DFT results

1. MgPbSSe (P-6m2): DFT-PBEsol hole effective mass (harmonic mean over directions) 0.300 m_0, GH 26.35 GPa, isotropic Young's modulus in the Voigt–Reuss–Hill (VRH) scheme 69.17 GPa, C11 86.49 GPa, C12 44.81 GPa
2. ordered Rb0.8K0.2H (R-3m, #166): OFR2 (remark: doubtful) hole effective mass (harmonic mean over directions) 1.039 m_0
3. CsBaIrH6 (F-43m, #216): DFT-r2SCAN (remark: doubtful) hole effective mass (harmonic mean over directions) 7.538 m_0
4. MgMnF4 (C2/c, #15): DFT-PBEsol (remark: doubtful) hole effective mass (harmonic mean over directions) 4.709 m_0
5. MgBe2Te3 (Cc, #9): r2SCAN+D3(BJ) hole effective mass (harmonic mean over directions) 0.346 m_0
6. Ba4Si2Te5S3 (P1): DFT-r2SCAN hole effective mass (harmonic mean over directions) 1.173 m_0, mixing energy relative to Ba2SiS4 and Ba2SiTe4 in the Ama2 structure -18.77 meV/atom
7. MgSbSe2I (C2/m, #12): DFT-r2SCAN hole effective mass (harmonic mean over directions) 0.705 m_0
8. HfS2Cl2 (C2/m, #12): v2-sregTM (remark: doubtful) hole effective mass (harmonic mean over directions) 2.272 m_0